Calculated properties

## LiAlPO5H (#2)
PBEsol results
energy of formation: -2.43 eV/atom